DFT results

formula; system; method; remark; result
sigma-5 (310)[001] symmetric tilt grain boundary in fcc Ir with B impurity; one solute per 0.94 nm² of boundary area; PBEsol; only its sign in r2SCAN was checked against measurements; Rice-Wang change in the work of separation per solute atom (negative if embrittling) (solute at its most stable site on either fracture surface) -0.39 eV
Al3Sc (L12, Cu3Au structure type), Σ5 (210)[001] symmetric tilt GB, Si on Al site; one solute per 1.12 nm² of boundary area; r²SCAN; not checked against measurements; "Rice-Wang change in the work of separation per solute atom (negative if embrittling) (solute at its most stable site on either fracture surface) -0.28 eV; change in the work of separation per area (solute at its most stable site on either fracture surface) -0.04 J/m²; free-surface segregation energy from a substitutional site in bulk Al3Sc (negative if bound) (solute at its most stable site on either fracture surface) -0.80 eV"
S at the Σ27 (115)[1-10] symmetric tilt grain boundary in fcc Cu; one solute atom per 1.00 nm²; RPBE; "only its sign in r2SCAN was checked against measurements; the fracture surfaces are metastable"; Rice-Wang change in the work of separation per solute atom (negative if embrittling) (solute at its most stable site on either fracture surface) -2.20 eV
Ti at the Cu(111)/α-quartz SiO2(0001) coincidence interface with O-terminated SiO2; 1 solute per 0.66 nm², 4:1 surface unit cell match, twist angle 0°, SiO2 strain 2.8% and 2.8%; RPBE; "the same calculation in r2SCAN missed its lab check; an idealized interface, with no sites tried inside the SiO2; the conductor would break within itself first; the bare oxygen-rich face may have a lower form"; Rice-Wang change in the work of separation per solute atom (negative if embrittling) (solute on the Cu fracture surface) 2.41 eV